DFT results

compound	system	theory	remark	result
aqueous germanium–germanium bond oxidation in the GeH2(GeH3)–GeH3 cluster model of Ge with HO2⁻ as the oxidant	4 further explicit waters, etchant at 1 mol/L, one-step oxidation	LC-ωPBE-D3(BJ)/SMD//B3LYP-D4	this method missed its lab check; ωB97M-V's barriers for Ge and SiGe are far above those from measured etch rates	activation free energy at 25 °C (largest rise from the reactants or any earlier minimum) 151.6 kJ/mol; log10 k (Eyring, per bond, k in s⁻¹, 25 °C, 1 M etchant) -13.8
subsurface interstitial N under the Si-terminated MnP-type RhSi(011) surface	axes b < a < c, the most weakly bound atom of an adsorbed layer of 5.1 N atoms/nm² (4 per cell), with the others left on the surface, most stable site 2.15 to 4.3 Å deep	r2SCAN+rVV10 on rescaled rev-vdW-DF2 geometries	the same calculation in rev-vdW-DF2 missed its lab check on pure metals; reference state: metastable, as a structure with another adatom moved lies lower	E_rel with respect to N_ads 0.92 eV